r²SCAN run on Au (Fm-3m), in shear on (111) along [-1-12], other stresses relaxed finished: strain energy (at 1.4% shear strain) = 0.1 meV/atom, strain energy (at 3.5% shear strain) = 0.9 meV/atom, strain energy (at 7% shear strain) = 4.1 meV/atom
r²SCAN run on GaN (P63mc), ordered alloy with In on 1 of 2 Ga sites, wurtzite structure, neutral GaInN2 cell of symmetry P3m1, In fills whole (0001) planes, in shear on (10-10) along [-12-10], other stresses relaxed finished: strain energy (at 21% shear strain) = 121.6 meV/atom, strain energy (at 24.5% shear strain) = 157.8 meV/atom, strain energy (at 28% shear strain) = 194.5 meV/atom, strain energy (at 31.5% shear strain) = 229.3 meV/atom